Computed values

Q: What does LDA give for Lu3YO [Pm-3m] (external pressure of 0.5 GPa) (remark: without LO-TO splitting)?
A: The highest phonon wavenumber at q = 0 (without LO–TO splitting) is 305 cm^-1.